Simulation summary

| formula | space group | system | theory | remark | result |
|---|---|---|---|---|---|
| Sc4SSe5 | #12 | - | r2SCAN+rVV10+SOC | - | density of states within about 0.4 eV of the Fermi level 0.111 states/eV per atom |
| CuCd6InO8 | P-42m | Ga substituting for Cd (site 3 of 3), 1 in 12 | r2SCAN+D4 | - | density of states within about 0.4 eV of the Fermi level 0.191 states/eV per atom; net spin moment of the cell 0.122 μB; largest spin moment on one atom 0.071 μB |
| Si5C | P2/m | O substituting for C, 1 in 4 | r2SCAN | - | density of states within about 0.4 eV of the Fermi level 0.065 states/eV per atom |
| Ba2Ga7Sn | #115 | neutral Ga interstitial, 30-atom supercell | HISS | - | density of states within about 0.4 eV of the Fermi level 0.215 states/eV per atom |
| Sc2AsSe | #194 | - | LAK | - | density of states within about 0.4 eV of the Fermi level 0.420 states/eV per atom |
| Ag8CuIn3 | #156 | neutral missing Ag atom (site 6 of 8), 48-atom supercell | LDA | doubtful: the cells may differ in a second way, such as a distortion that only some of them made, so their differences needn't come from the stated change | density of states within about 0.4 eV of the Fermi level 0.305 states/eV per atom |
| Hf3FeN | Cmcm | Al substituting for Fe, 1 in 6 | PBEsol | - | density of states within about 0.4 eV of the Fermi level 0.664 states/eV per atom |
| SrNi2Zn3 | #191 | - | r2SCAN | - | density of states within about 0.4 eV of the Fermi level 0.481 states/eV per atom |
| IrSn2 | #225 | - | LDA | - | density of states within about 0.4 eV of the Fermi level 0.456 states/eV per atom |
| Hf3AlN | Cmcm | Mo substituting for Hf (14-fold site), 1 in 18 | LDA | - | density of states within about 0.4 eV of the Fermi level 0.542 states/eV per atom |
| alpha-Fe | - | substitutional W atom, 1-in-32 replacement | r2SCAN | - | density of states within about 0.4 eV of the Fermi level 0.725 states/eV per atom; spin polarisation near the Fermi level -47.71 %; net spin moment of the cell 77.99 μB; largest spin moment on one atom 2.783 μB |
| ScAu4Zn3 | P4/mmm | neutral Sc-on-Zn antisite (site 1 of 3), 32-atom cell | r2SCAN | - | density of states within about 0.4 eV of the Fermi level 0.410 states/eV per atom |
| B2 TiRu | Pm-3m | Sc substituting for Ru, 6.25% Sc | PBEsol | - | density of states within about 0.4 eV of the Fermi level 0.461 states/eV per atom |
| Pt5Ni3Cu8 | #12 | Pd at the Pt position (site 1 of 3), 1-in-15 replacement | PBEsol | - | density of states within about 0.4 eV of the Fermi level 0.789 states/eV per atom |
| HfZrS3Te | #164 | neutral missing Zr atom, 36-atom supercell | rVV10 | - | density of states within about 0.4 eV of the Fermi level 0.208 states/eV per atom |
| HfTaFe4 | #216 | Nb at the Ta position, 25% Nb doping | rev-vdW-DF2 | - | density of states within about 0.4 eV of the Fermi level 1.146 states/eV per atom; spin polarisation near the Fermi level -17.89 %; net spin moment of the cell 22.57 μB; largest spin moment on one atom 1.591 μB |
| Hf2CN | #160 | neutral N-on-C antisite, 28-atom supercell | PBEsol | - | density of states within about 0.4 eV of the Fermi level 0.319 states/eV per atom |
| Ba4PdAg3 | #25 | - | PBEsol | - | density of states within about 0.4 eV of the Fermi level 0.687 states/eV per atom |
| CaCu4Al8 | #12 | Hg at the Al position (14-fold site), 1-in-16 replacement | r2SCAN | - | density of states within about 0.4 eV of the Fermi level 0.217 states/eV per atom |
| Y3Zn2Al3 | #63 | neutral Al-on-Y antisite (next to 5 Al, 6 Y and 4 Zn), 48-atom supercell | r2SCAN+D3(BJ)-ATM | - | density of states within about 0.4 eV of the Fermi level 0.563 states/eV per atom |
| BaSrPdAl | R3m | - | r2SCAN+SOC | - | density of states within about 0.4 eV of the Fermi level 0.865 states/eV per atom |
| Zr2Pt3Se10 | #164 | neutral missing Zr atom, 45-atom supercell | HSE12s | - | density of states within about 0.4 eV of the Fermi level 0.242 states/eV per atom |
| A15 Nb3Al | - | Lu at the Nb position, 4.17% Lu doping | HSE06 | - | density of states within about 0.4 eV of the Fermi level 0.808 states/eV per atom |
| Hf3Si2 | P4/mbm | Nb substituting for Hf (6-fold site), 2.78% Nb | r2SCAN+SOC | - | density of states within about 0.4 eV of the Fermi level 0.607 states/eV per atom |